Computed values

argutite (GeO2), substitutional Cu impurity at the Ge site, charge -1, spin 1, about D2h symmetry, nucleus: Ge with 6 O at 1.84 to 1.92 Å, 2.85 Å from the atom with the most spin, mean of 2 alike
functional: DD-PBE0 on HSE06 geometries
nuclear quadrupole coupling constant CQ of ⁷³Ge: -24.3 MHz
atomic spin population (Voronoi partitioning): -0.001 electrons